First-principles data

We ran r²SCAN+rVV10 on an In(Pb) center in B1 lead sulfide and found that its net atomic charge of In from Bader analysis, defect charge state +1 is 1.43 e and its net atomic charge of In from Bader analysis, defect charge state -1 is 0.67 e.